We ran r²SCAN on a Ga atom (bonded to 4 O; 2.33 Å from the defect) at interstitial H (charge -1; as a hydroxyl; nearest metals Ga at 2.3 Å, Zn at 2.6 Å, Ga at 2.7 Å, Ga at 3.0 Å and In at 3.6 Å) in low-density a-InGaZnO4 (ρ = 5.24 g/cm³) (remark: not checked against measurements; a learned potential made the glass; metals trap two of the electrons, and in HSE06 such forms are almost never as stable as charge +1; without the cell's charged background, about 0.2 eV higher per unit of positive charge; with the core hole its sign may differ) and found that its initial-state Ga 1s core-level binding energy shift relative to the Ga average in the defect-free film is 0.17 eV and its initial-state Ga 1s core-level binding energy shift relative to the same atom in the defect-free structure is 0.31 eV.
We ran r²SCAN on a •N≡Ga2Al center near the SiO2 interface with polar Al0.25Ga0.75N surfaces (1.1 Å into the Al0.25Ga0.75N from interface 2, the N face, (000-1), of Al0.25Ga0.75N against SiO2) (remark: one site in one model; shallow levels aren't counted) and found that its equilibrium trap charge state with the Fermi level at Ev of Al0.25Ga0.75N is 0.00 e and its q (EF at Al0.25Ga0.75N CBM) is -1 e.
We ran PBEsol ΔSCF on r2SCAN+rVV10 geometries on an O atom (bonded to H and C, and to Si of the surface) of intact adsorbed iPrOH on clean Si-Co-Si trilayer-terminated CoSi2(111) (coverage 0.91 per nm²) (remark: its lab check passed, but had no case like this) and found that its O 1s core-level binding energy relative to EF (calibrated against one experimental peak) is 534.02 eV.
We ran transition-state theory on HSE06-D3(BJ)//r2SCAN+rVV10 on the reaction [C2H3O2]* + Ru(tmm)(CO)3 → [C2H3O2]Ru(tmm)(CO)2* + CO (Ru(tmm)(CO)3 = tricarbonyl(trimethylenemethane)ruthenium) at a full inhibitor layer of acetic acid (bound by AcOH + OH* → C2H3O2* + H2O; 5.4 per nm²) on amorphous Al2O3 with 7.2 OH per nm² (1.11 nm² cell, gas at 10 Pa) (remark: not checked against measurements; an unconfirmed saddle; one patch of a glass that a learned potential made; the reference layer relaxed to a lower form; the slab has a lower form; with estimated vibrations) and found that its Arrhenius activation energy Ea with the adsorbed state as initial state, T = 250 °C is 1.72 eV, its log10 of the rate constant from the adsorbed state in s⁻¹ at 250 °C is -4.6, its log10 of the backward rate constant (s⁻¹) at 250 °C is 5.4 and its decadic logarithm of the reaction probability per incident molecule at 250 °C is -18.3.
When an O atom (neighbours Ga at 1.86 Å (which has 5 O), Ga at 2.05 Å (5 O), In at 2.13 Å (5 O); 1.92 Å from the defect) at an O vacancy (charge +2; the missing O was bonded to 3 Ga; nearest metals Ga at 1.8 Å, Ga at 2.1 Å, Ga at 2.3 Å, In at 2.8 Å and Ga at 3.3 Å) in amorphous In-Ga-Zn oxide (In:Ga:Zn = 1:4:1) is calculated with HSE06 on r2SCAN geometries (remark: such values missed their lab check; a learned potential made the glass; includes a lasting rearrangement of the glass), the ¹⁷O quadrupolar coupling constant C_Q is 4.82 MHz and the EFG tensor asymmetry is 0.65.
We ran scalar-relativistic PBE0 on the Sr–Ta pair (neutral atoms, isolated) (lowest electronic state found, spin-unrestricted) (remark: unlike r2SCAN's) and found that its 2M_S at R = 0.9 Å is 1 and its 2M_S at R = 1.8 Å is 1.
When an isolated [111] wire in vacuum, 2.11 nm in diameter, of Mo (Im-3m) (61 atoms per repeat) is calculated with r²SCAN (remark: not checked against measurements), the per-atom excess energy E_exc vs. bulk (0 K) is 0.590 eV atom⁻¹ and the excess energy normalized by the nominal surface area at 0 K is 3.18 J/m2.
When the gas-phase reaction Al(CH3CH(CH2)CH3)2F → Al(CH3CH(CH2)CH3)F + CH3CH(CH2)CH3 is calculated with ωB97M(2)//PBE0-D3(BJ) (remark: not checked against measurements), the molar reaction enthalpy at 298 K is 333.8 kJ/mol.